Calculated properties

| crystal | system | method | shortest bond length from Co to the ligand's ring N [Å] | longest bond length from Co to the ligand's ring N [Å] | min. Co–water bond length [Å] | length of the longest cobalt–water bond [Å] |
|---|---|---|---|---|---|---|
| [Co(C3H4N2)3(H2O)3]²⁺ in aqueous solution | octahedral, quartet, ligand bound by 3 ring N, protonated at ring N ×3; ligand, in any protonation state: imidazole | B3LYP-D4/C-PCM with no outer waters | 2.087 | 2.095 | 2.219 | 2.228 |